Formula; Case; Functional; Remark; Binding energy E_b of the aluminum 2p3/2 level with respect to the vacuum level of the surface without adsorbates (calibrated to one measured line) [eV]
α-Al2O3 (0001) (hydroxylated, bridging OH: 15.3 nm⁻²); "surface Al atom (bonded to 5 O; 1.4 Å below the adsorbate-free surface's top heavy atom; one of 2 alike) beside reacted MoCl5 (turned into Cl5HMoO (with OH from the slab, with no bond to the surface)), surface concentration Γ = 0.73 nm⁻²"; PBEsol ΔSCF on r2SCAN+rVV10 geometries; "its lab check passed, but had no case like this; its calibration, in a metal, may not carry over; other products may be lower"; 77.70